Computed values

Crystal & Space group & System & Method & Remark & Vacuum work function [eV] & measured \\
\hline
HfTeSe & - & atomically thin sheet & r2SCAN+rVV10 & - & 4.95 & - \\
MgBC & P-6m2 & (11-20) surface plane, 4.3 Å thick film & PBE+D3(BJ) & - & 3.57 & - \\
LiFeSSe & P3m1 & (11-20) surface plane, 3.5 Å thick film & PBEsol & doubtful & 4.70 & - \\
PtAu & P-6m2 & (11-20) surface plane, 5.6 Å thick film & PBEsol & - & 5.31 & - \\
cadmium selenide & - & film with its surfaces parallel to the (110) planes, ≈8 Å thick, Se → Te substitution at the outermost Se sites & HSEsol & doubtful: this k-mesh is coarse for a metal & 4.86 & - \\
titanium monosilicide & Cmmm & (100) surface plane, 10.9 Å thick film & WC & - & 3.65 & - \\
V2RuCoGe2 & Pmn21 & (100) surface, 5.7 Å film & LDA & - & 4.56 & - \\
bcc indium & - & (001) surface plane, 5.7 Å thick film & revPBE & - & 3.91 & In (I4/mmm): work function 4.1 eV \\
TiNbRu$_2$ & - & film with its surfaces parallel to the (110) planes, ≈9 Å thick, Ru → Pt substitution at the outermost Ru sites & r²SCAN & - & 4.21 & - \\
Pt$_2$Ga$_3$ & - & film with its surfaces parallel to the (0001) planes, thickness: approx. 10 Å & PBE & - & 4.15 & - \\
face-centered cubic tin & - & (110) surface plane, 6.8 Å thick film & LDA & - & 4.15 & Sn (I41/amd): work function 4.39 eV (approximate, photoelectric threshold) \\
Au2In3Sn & R-3m & (10-11) surface, 4.0 Å film & r²SCAN & - & 4.16 & - \\